Computed values

compound & space group & system & functional & theoretical E$_g$^dir [eV] \\
\hline
BaTeSe$_2$ & C2/c, #15 & (001)-oriented surface, 10.8 Å film & MGGAC & 1.300 \\